At the PBEsol level, Sb substituting for As (next to 3 Al and 1 Ga) in Ga4Al3BN4As4 in P3m1 (1 in 8) shows a substitution energy of 1.8 eV.
At the PBE level, Cd2STe in P3m1, trigonal shows a bulk modulus of 41 GPa.
Experiment gives AgInSe2 (I-42d) a bulk modulus of 42 GPa (chalcopyrite). According to PET-OMAD-S (machine-learned potential), chalcopyrite silver indium selenide has a bulk modulus of 51 GPa.
At the HSE06 level, SnPbTe2 in R-3m, rhombohedral shows a calculated smallest direct gap of 0.591 eV.
At the HSE06+D3(BJ)-ATM level, AlIn2Sc2N5 in R3m, rhombohedral shows a calculated widest gap near the Fermi level of 3.027 eV and a calculated gap between filled and empty levels of 3.027 eV.
According to PBE, Zn2CdMgS4 in R3m, rhombohedral has a lattice constant a of 3.969 Å and a lattice constant c of 39.17 Å.
According to HSE06, antifluorite lithium sulfide has a calculated band gap of 4.4 eV.
According to LDA, the (001) surface of palladium diarsenide (PdAs2) in Pa-3, cubic (thickness t = 6.0 Å) has a surface energy of 1.0 J/m2.
According to r²SCAN+D3(BJ)-ATM, InSc3N4 in P4/mmm, tetragonal has a calculated smallest direct gap of 0.714 eV.
According to r²SCAN, the point defect Pt_Co (site 1 of 2) in Co6WTa in P-6m2, hexagonal (16.7% Pt doping) has a density of states within about 0.4 eV of the Fermi level of 0.557 states/eV per atom, a spin polarisation near the Fermi level of -10.28 %, a net spin moment of the cell of 3.017 μB and a largest spin moment on one atom of 0.931 μB.
According to PBE+D3(BJ), the point defect Ge_In (next to 1 In and 3 Te) in GaIn3Te2Se2 in P3m1, trigonal (sublattice concentration 1/12) (remark: doubtful: the moment doesn't fit the electron count, so bands are partly filled on this k-mesh) has a net spin moment of the cell of 0.665 μB and a largest spin moment on one atom of 0.071 μB.
At the PBE+D3 level, Ga5InAs6 in P1, triclinic shows a calculated gap between filled and empty levels of 0.127 eV.
At the PET-MAD-S 1.6 (machine-learned potential) level, Ag2PdSn in Pmmn shows a bulk modulus of 95 GPa.
At the r²SCAN+D4 level, the (010) β-silver telluride surface in P2_1/c, monoclinic (thickness t = 6.6 Å) shows an electron affinity of 4.3 eV.
At the LDA level, Al6NbTa in P4/mmm, tetragonal shows a density of states within about 0.4 eV of the Fermi level of 0.172 states/eV per atom.
According to r²SCAN, the neutral point defect V_As (site 3 of 3) in Nb5TaAs6 in P-6m2, hexagonal (supercell size: 36 atoms) has a density of states within about 0.4 eV of the Fermi level of 0.309 states/eV per atom.
According to r²SCAN, a (0001) surface slab of Mo4Ta (~14 Å thick ({111} of the parent cubic lattice), outermost Mo replaced by Nb) has a calculated band gap of 0.0 eV.
According to MACE-MPA-0 (machine-learned potential), SiGeO4 in P1, triclinic has an energy of mixing from SiO2 and GeO2 in the P1 structure of 8.010 meV/atom.
At the r²SCAN level, the (10-10) hexagonal close-packed aluminum surface (thickness t = 9.8 Å) (remark: doubtful) shows a density of states within about 0.2 eV of the Fermi level of 0.465 states/eV per atom.
According to PBE+D3(BJ), a two-dimensional crystal of MgI2O6 in P3, trigonal (layer number N = 1) (remark: doubtful) has an ionization energy of 8.8 eV.
According to PBEsol, the (11-20) CdPbSSe surface in R3m, rhombohedral (thickness t = 8.2 Å) has an electron affinity of 3.7 eV.
At the PBEsol+U level, a neutral Zn vacancy in ZnCr2O4 in I41/amd (28-atom cell) shows a net spin moment of the cell of 0.000 μB and a largest spin moment on one atom of 2.771 μB.
According to PBE, the (001) surface of rock-salt NbC in Fm-3m (13.3 Å film) has a density of states within about 0.2 eV of the Fermi level of 0.343 states/eV per atom.
According to PBE, the neutral point defect Ti_Zr in TiZrN2 in P4/mmm, tetragonal (supercell size: 32 atoms) has a mean outward shift of the defect site's first shell of neighbours of -0.048 Å and a largest shift of a host atom of 0.050 Å.